We ran r2SCAN on Pt$_3$Ge [No. 140] and found that its net spin moment is 0.0 μB per atom.
We ran r2SCAN on In2O [P4/nmm] and found that its net spin moment is 0.0 μB per atom.
When HfFe3Ag2As4 [P4/nmm] is calculated with r²SCAN+rVV10 (remark: the magnetic order is undecided), the net spin moment is 0.0 μB per atom.
We ran r2SCAN on Sc$_3$TmO$_6$ [No. 2] (remark: 4f moments left out) and found that its net spin moment is 0.0 μB per atom.
We ran r2SCAN on YPdRuO5 [Pbam] and found that its net spin moment is 0.0 μB per atom.
When In2GeSe2 [P-3m1] is calculated with r²SCAN+rVV10, the net spin moment is 0.0 μB per atom.
We ran r2SCAN on Co$_2$Fe$_8$Ba$_5$As$_{10}$ [No. 87] and found that its net spin moment is 0.0 μB per atom.
We ran r2SCAN on ordered Ba$_{0.5}$Ca$_{0.5}$S [No. 166] and found that its net spin moment is 0.0 μB per atom.
When V$_2$Nb$_3$Ge [No. 1] is calculated with r2SCAN, the net spin moment is 0.0 μB per atom.
We ran r2SCAN on ReSr$_2$NaO$_6$ [No. 14] and found that its net spin moment is 0.0 μB per atom.
We ran r²SCAN+rVV10 on NbInTe$_3$ [No. 38] (remark: the magnetic order is undecided) and found that its net spin moment is 0.0 μB per atom.
When SnZnP$_2$ [No. 115] is calculated with r2SCAN, the net spin moment is 0.0 μB per atom.